Calculated properties

## Sr2Zn4AlSn3 in C222
DFT-r2SCAN results
density of states within about 0.4 eV of the Fermi level: 0.223 states/eV per atom

## GeIrTi in P-6m2
mBEEF results
density of states within about 0.4 eV of the Fermi level: 0.614 states/eV per atom

## Cu$_{6}$Ta$_{7}$ in R-3m
DFT-r2SCAN results
density of states within about 0.4 eV of the Fermi level: 0.724 states/eV per atom

## As$_{3}$Ca$_{2}$Rh$_{4}$Ti in P-4m2, neutral native Ca interstitial, periodic cell with 30 atoms
DFT-r2SCAN results
density of states within about 0.4 eV of the Fermi level: 0.527 states/eV per atom